Computed values

Within DFT-r2SCAN, IrZr$_6$Ge$_2$ (space group P$\bar{6}$2m) is found to have an average Bader charge of Zr of 1.10 e, an average Bader charge of Ir of -2.71 e and an average Bader charge of Ge of -1.94 e.